Simulation summary

Formula & Space group & System & Method & r2SCAN Boltzmann-transport lattice thermal conductivity κ_l along the best-conducting direction at 300 K [W/(m·K)] & Lattice contribution to the thermal conductivity at 300 K (directional average, single isotope per element, r2SCAN + BTE) [W/(m·K)] & 4-phonon to total scattering rate ratio for heat-carrying modes (phonon BTE, r2SCAN, 300 K) [%] & MFP below which phonons contribute 50% of κ_lat at 300 K (r²SCAN, BTE) [nm] & Phononic thermal conductivity κ_ph parallel to the crystallographic a axis at 300 K from the BTE at the r2SCAN level [W/(m·K)] & Lattice thermal cond. κ_latt ∥ b (T = 300 K, r2SCAN, Boltzmann eq.) [W/(m·K)] \\
\hline
Cu3CoAl2O6 & No. 12 & temperature: 300 & r²SCAN & 92.42 & 64.85 & 8.8 & 155.8 & 50.65 & 48.46 \\